Calculated properties

a-InGaZnO4, O atom (bonded to 2 Ga and 2 Zn; 2.75 Å from the defect) at an O vacancy holding two H (charge +2; as one H on metal and a hydroxyl; the missing O was bonded to 2 Ga and 1 Zn; nearest metals Ga at 2.0 Å, Zn at 2.1 Å, Ga at 2.5 Å, Ga at 3.1 Å and In at 3.4 Å) by LAK on r²SCAN geometries (remark: such values missed their lab check; a learned potential made the glass) -> NQCC C_Q for ¹⁷O 4.05 MHz